Calculated properties

rock salt Al0.67Sc0.33N with Ga on 33.3% of the cation sites, stress-free, one quasi-random Sc16Al16Ga16N48 cell by r²SCAN+rVV10 => a-axis lattice constant 4.265 Å
InGaZnO4 (indium gallium zinc oxide) in P2/m, no. 10, W dopant on a Ga site, cation-ordered structure, lowest-energy configuration for each charge state by DD-r²SCAN (remark: the supercell may bias an open shell's anisotropy; not checked against measurements) => P_min (q = +1, E_F at VBM), lowest principal value of the elastic dipole tensor P_ij (P > 0 for expansion) 6.4 eV, intermediate principal component of the defect elastic dipole in charge state +1, Fermi energy at the valence-band maximum, positive for a defect that expands the host 6.9 eV, largest principal elastic dipole component, q = +1, Fermi level referenced to and set at the VBM (positive sign for lattice dilation) 13.8 eV
amorphous In-Ga-Zn oxide (In:Ga:Zn = 3:1:1), O atom (neighbours Ga at 1.85 Å (which has 4 O), Ga at 1.88 Å (4 O), Zn at 1.93 Å (4 O); 2.44 Å from the defect) at interstitial H (charge -1; as H on metal; nearest metals In at 1.8 Å, Ga at 1.8 Å, In at 3.1 Å, Ga at 3.1 Å and In at 3.4 Å) by r²SCAN ΔSCF (remark: not checked against measurements; a learned potential made the glass; usually not the lowest form at this charge; without the cell's charged background, about 0.2 eV higher per unit of positive charge) => O 1s binding energy relative to the average for oxygen in the defect-free film 0.08 eV
amorphous In-Ga-Zn oxide (In:Ga:Zn = 1:1:2), O atom (bonded to 2 In and 1 Ga; 3.40 Å from the defect) at an O vacancy (charge 0; the missing O was bonded to 2 In and 2 Zn; nearest metals Zn at 1.7 Å, In at 1.7 Å, In at 2.3 Å, Zn at 3.0 Å and Ga at 3.5 Å) by DFT-r2SCAN (remark: not checked against measurements; a learned potential made the glass; the structure isn't a minimum in HSE06; with the core hole its sign may differ) => O 1s BE shift (initial state only) vs. mean O BE of the defect-free film 0.28 eV, ΔE_B(O 1s, initial state) with respect to the same site in the defect-free cell 0.10 eV
dissociation of adsorbed Ta(CO)2 into adsorbed Ta(CO) and CO on the Si-terminated TaSi2(10-12) surface by rev-vdW-DF2 (remark: this method puts whole depositions too far uphill; the surface itself rearranges) => ΔE_r (each adsorbed species calculated separately) -0.21 eV
surface of amorphous HfO2, initially clean, with HBr adsorbed at an areal density of 5.0 nm⁻², lateral cell area of 1.20 nm² by r²SCAN+rVV10 (remark: a rebuilt layer, which a real surface needn't reach; from a provisional projection; one patch of a glass that a learned potential made) => avg. ICOHP(O–Hf) before modification (intact back bonds, lifted surface O bound to 1 added H) -5.12 eV, mean ICOHP per surviving O–Hf back bond on the modified surface (lifted surface O bonded to 1 of the added H atoms) -4.52 eV
polar orthorhombic (Pca21) ZrO2 with Ce on 12.5% of the cation sites, with the dopants filling adjacent cation planes in turn, normal to the polar phase's c axis, stress-free, Zr28Ce4O64 cell by DFT-PBEsol => a-axis lattice constant 5.288 Å, b-axis lattice parameter 5.107 Å, unit-cell parameter c 5.125 Å
OH-terminated a-Al2O3 (7.2 groups/nm²) following O–H* + Ru(C5H4C2H5)2(g) → O–Ru(C5H4C2H5)* + C5H5C2H5(g), reaction Ru(EtCp)* + H2 → RuH(EtCp)* + H* (with that H on an atom that held the fragment), 1.11 nm² surface unit cell, gas-phase pressure of 10 Pa by transition-state theory on r²SCAN+rVV10 (remark: not checked against measurements; one patch of a glass that a learned potential made; the adsorbed molecule has a nearly broken bond; the product can fall back, so it assumes a further step that takes 1 s; the slab has a lower form) => log10 of the net rate per site in s⁻¹ at 150 °C, for this reaction in the absence of competing ones -13.6, log10 of the net rate per site in s⁻¹ at 250 °C, for this reaction in the absence of competing ones -13.0, log10 of the net rate per site in s⁻¹ at 350 °C, for this reaction in the absence of competing ones -12.6, log10 of the net rate per site in s⁻¹ at 450 °C, for this reaction in the absence of competing ones -12.4
CH3CH2CH3 on Ru(10-15) by detailed balance with unit sticking on r²SCAN+rVV10//rev-vdW-DF2 (remark: the same calculation in rev-vdW-DF2 missed its lab check on binding energies) => desorption rate constant at 200 °C, log10(k/s⁻¹) 6.5, desorption rate constant at 300 °C, log10(k/s⁻¹) 8.1, desorption rate constant at 400 °C, log10(k/s⁻¹) 9.2
Al3Sc (scandium trialuminide) in Pm-3m, no. 221, B at a vacancy trap on the Sc sublattice, B coordination: 4 Al + 1 Sc by RPBE on rescaled r²SCAN geometries (remark: not checked against measurements; a site further from the vacancy may bind it more) => interstitial B–vacancy binding energy without zero-point correction (positive = attractive) -0.04 eV, zero-point-corrected vacancy binding energy E_bind of interstitial B (ZPE from r2SCAN, positive when binding is favorable) -0.02 eV
free pair of neutral oxygen and krypton atoms, lowest electronic state found, relative to the separated-atom limit by scalar-relativistic LDA (remark: not checked against measurements) => interaction potential at an internuclear distance of 2.8 Å -0.186 eV
Si DB (Si2O≡Si•) near the Si(001)/nitrided SiO2/HfO2 interface, depth 0.4 Å in the Si, lower (001) face against SiO2, interface 4 by DFT-r2SCAN (remark: one site in one model; one charge is only metastable; the same calculation in HSE06 failed its lab check) => Fermi energy relative to the Si VBM at which charge states +1 and 0 are equally stable -0.03 eV, Fermi energy relative to the Si VBM at which charge states 0 and -1 are equally stable 0.84 eV
GaN (gallium mononitride), Cd dopant on a Ga site, total magnetic moment 1 μB for q = 0 and 0 μB for q = -1 by DD-r²SCAN => ΔQ (0/-1) 1.44 amu^½ Å, largest shift in atomic position between the relaxed 0 and -1 charge states 0.07 Å
W-decorated Σ9 (114)[1-10] symmetric tilt grain boundary in bcc Mo, replacing Mo, 2.37 solute atoms per nm² by PBEsol + Landauer transport (remark: the same calculation in r2SCAN missed its lab check on pure metals' clean boundaries; the solute hardly binds there; the solute's site lies off the boundary plane; may not be converged) => solute-induced increase in specific grain boundary resistance 0.018 fΩ m², resistance-area product 0.857 fΩ m², electron reflection coefficient R (mean) 52.1 %, ballistic Landauer conductance per unit area 0.6075 ×10¹⁵ S/m²
gaseous TiCp2, name: bis(cyclopentadienyl)titanium by binary-encounter-Bethe (BEB) theory on Hartree-Fock orbitals with an ωB97M-V threshold (remark: not checked against measurements; Hartree-Fock's electronic state may differ from DFT's) => total electron-impact ionization cross section Q_ion(8 eV) 1.24 Å², total electron-impact ionization cross section Q_ion(10 eV) 2.90 Å², total electron-impact ionization cross section Q_ion(12 eV) 4.88 Å², total electron-impact ionization cross section Q_ion(15 eV) 7.54 Å², total electron-impact ionization cross section Q_ion(20 eV) 12.8 Å², total electron-impact ionization cross section Q_ion(30 eV) 20.4 Å²
vacant O site with 2 additional H near the a-SiO2/a-InGaZnO4 interface (model #2), 0.4 Å into the a-SiO2 from interface 1 by HISS (remark: one site in one model; includes a wider rearrangement of the stack; the passivant doesn't stay bonded at the defect; an unsure charge correction; its depth differs with its charge; not checked against measurements) => binding energy of 2 H relative to free atoms (positive = bound), with the Fermi level at the valence band maximum of amorphous InGaZnO4 11.89 eV, passivation energy gain relative to 2 free H atoms (positive = bound), for a midgap Fermi level in a-InGaZnO4 8.34 eV